tetragonal InAlN2 (space group I-42d, no. 122) by HSE06@PBE => calculated smallest direct gap 2.490 eV [measured: Al0.5In0.5N (alloy, wurtzite, P63mc): optical gap 2.56 eV (film, sputtered on sapphire, degenerate n-type 10^20-10^21 cm-3, Burstein-Moss shifted)]